When atomic Ta adsorbed on Al-terminated Al3Ta(110) precovered with 8.6 C per nm² (1.4 nm² cell) is calculated with rev-vdW-DF2 (remark: the surface itself rearranges; an adsorbed atom has sunk below the surface; the layer has a lower arrangement that the search missed; may include a further rebuilding of the surface), the shortest bond from adsorbate Ta to surface Al is 2.75 Å and the shortest bond from adsorbate Ta to surface Ta is 2.75 Å.